Computed values

rhombohedral cesium silver chloride CsAgCl2 in R-3m, no. 166 / r2SCAN / theoretical density 3.97 g/cc / cohesion energy 2.94 eV/atom
SrCu2O3 in Cmmm / r2SCAN / maximum local magnetic moment 0.52 μ_B
Sc4Os7As6 in Im-3m / r2SCAN / modulus of rigidity (G) 114 GPa / Young's modulus (Y) 288 GPa
orthorhombic bromine trichloride (BrCl3) in Immm, no. 71, no spin / PBE / theoretical density 1.89 g/cc / cohesion energy 1.41 eV/atom
KNaMgTe2 in Pbcm / PBE / magnetic moment 0.00 Bohr magnetons per atom
orthorhombic lanthanum yttrium nickel oxide La2YNiO6 in Cmc2_1, no. 36 / the learned potential PET-OMATPES, at its own relaxed structure and not DFT's / MLIP-relaxed volume 14.81 Å^3/atom / MLIP formation energy (MLIP-relaxed structures) -3.058 eV/atom / machine-learned force field energy above the hull of competing phases at MLFF-optimised geometries 86 meV atom⁻¹
orthorhombic intermetallic Sm5Mg12Ru4Cd3 in Cmmm, no. 65 / r2SCAN / heat of formation -0.14 eV/atom
cubic lithium lanthanum antimonide Li3La3Sb4 in I-43d, no. 220 / r2SCAN / theoretical density 6.02 g/cc / decomposition energy (negative if stable) 190 meV atom⁻¹ / cohesion energy 3.72 eV/atom
tetragonal sodium manganese arsenide NaMn2As2 in P4/nmm, no. 129 / r2SCAN / magnetic moment 0.00 Bohr magnetons per atom
hexagonal manganese scandium gallium oxide MnSc2GaO6 in P-6m2, no. 187 / r2SCAN / heat of formation -2.96 eV/atom
rhombohedral lanthanum europium hafnium nitride LaEuHf2N4 in R-3m, no. 166 / r2SCAN / modulus of rigidity (G) 131 GPa / Young's modulus (Y) 318 GPa
monoclinic cesium magnesium tin sulfide Cs2MgSnS4 in C2, no. 5 / r2SCAN+rVV10 / heat of formation -1.26 eV/atom
monoclinic potassium copper palladium selenide KCuPdSe5 in P2_1/m, no. 11 / r2SCAN+rVV10 / volume 24.1 Å^3/atom
tetragonal silver molybdenum fluoride AgMoF8 in I-4m2, no. 119 / r2SCAN+U / magnetic moment 0.00 Bohr magnetons per atom
tetragonal intermetallic KTiBi in P4/nmm, no. 129 / PBE / heat of formation -0.18 eV/atom
orthorhombic molybdenum manganese phosphide MoMnP in Pnma, no. 62, double counting: fixed, kelvin: 600 / PBEsol+DMFT at 600 K with a fixed double counting, paramagnetic / DMFT gap in the paramagnetic phase 0.0 eV / correlation-induced mass enhancement calculated with DMFT 2.2 / Sommerfeld coefficient γ per formula unit from DMFT 18.5 mJ/(mol K²) / largest long-lived local moment along one axis in paramagnetic DMFT 1.1 μ_B / maximum instantaneous local moment along a single axis (DMFT) 2.25 μ_B